Crystal, Symmetry, System, Theory, Average outward relaxation of the first-neighbor shell around the defect [angstrom], Maximum host-atom displacement Δr_max [angstrom]
GeSi2, Fmmm, "neutral Si vacancy (site 3 of 3), 60-atom cell", PBEsol, -0.333, 0.378
SrAl2As2 (strontium aluminum arsenide), R-3m, "Va(Al)×, cell size N_atoms = 35", r2SCAN, 0.094, 0.306
Ga5Al2Sb7 (gallium aluminum antimonide), P1, "Sb(Ga)× (site 2 of 3), cell size N_atoms = 28", PBEsol, 0.266, 0.283
intermetallic RhPt2Zn, I4/mmm, "Pt(Zn)×, cell size N_atoms = 32", r2SCAN, 0.019, 0.032